InS3Sb (space group Cmc2_1, No. 36) / HSE06+D3(BJ) / calculated direct gap Eg,dir 1.752 eV
potassium metaarsenate (space group R-3, No. 148) / evGW0@r²SCAN / calculated direct gap Eg,dir 6.445 eV